{"formula": "trigonal PtNiAl3", "sg": "P3m1, trigonal", "xc": "LDA", "density of states within about 0.4 eV of the Fermi level [states/eV per atom]": 0.229}
{"formula": "LiZrNiIn", "sg": "F-43m", "case": "neutral Ni-on-In antisite, 32-atom cell", "xc": "PBEsol", "remark": "doubtful: the moment doesn't fit the electron count, so bands are partly filled on this k-mesh", "calculated widest gap near the Fermi level [eV]": 0.429, "calculated gap between filled and empty levels [eV]": 0.000}
{"formula": "hexagonal YAuSi", "sg": "P-62m, hexagonal", "xc": "r²SCAN", "density of states within about 0.2 eV of the Fermi level [states/eV per atom]": 0.163}
{"formula": "hexagonal MnPd3", "sg": "P63/mmc, hexagonal", "measured": "MnPd3 (phase not stated): ordered moment 4 μB (for Mn, neutron diffraction)", "xc": "r²SCAN+rVV10", "density of states within about 0.4 eV of the Fermi level [states/eV per atom]": 0.728, "spin polarisation near the Fermi level [%]": -23.86, "largest spin moment on one atom [μB]": 4.282}
{"formula": "tetragonal Au5Sn4", "sg": "I4/m, tetragonal", "case": "(001) surface plane, slab thickness = 8.1 Å", "xc": "PBEsol", "mean distance to the nearest neighbour [Å]": 2.709, "distance between the film's outermost nuclei [Å]": 7.412, "shortest distance between two atoms [Å]": 2.673}
{"formula": "Ga6PAs3Sb2", "sg": "C2", "case": "In substituting for Ga (next to 2 As, 1 P and 1 Sb), 1 in 24", "xc": "PBEsol", "substitution energy [eV]": 0.29}
{"formula": "monoclinic Sc8C2O", "sg": "C2/m, monoclinic", "case": "V_C^0, cell size N_atoms = 33", "xc": "HSE06", "density of states within about 0.4 eV of the Fermi level [states/eV per atom]": 0.819}
{"formula": "AlB2-type plutonium diboride", "sg": "P6/mmm, hexagonal", "case": "N_B, 1 out of 24", "xc": "PBEsol", "remark": "not the ground state", "lattice constant a [Å]": 3.077, "lattice constant c [Å]": 3.989, "mean distance from the doped site to its 3 nearest neighbours [Å]": 1.664, "change in volume per atom [%]": -1.200}
{"formula": "cubic ordered V3Sn0.5Ge0.5", "sg": "Pm-3, cubic", "xc": "rVV10", "density of states within about 0.4 eV of the Fermi level [states/eV per atom]": 1.336}
{"formula": "hexagonal Hf4ZnInC2", "sg": "P-6m2, hexagonal", "xc": "HSE06", "calculated band gap [eV]": 0.00}
{"formula": "hexagonal ScSe (scandium monoselenide)", "sg": "P-6m2, hexagonal", "xc": "rev-vdW-DF2", "remark": "doubtful: it includes the strain energy of another functional's geometry", "energy of formation [eV per atom]": -1.59}
{"formula": "orthorhombic CsAlCl4 (caesium tetrachloroaluminate)", "sg": "Pnma, orthorhombic", "xc": "r²SCAN", "calculated smallest direct gap [eV]": 6.253}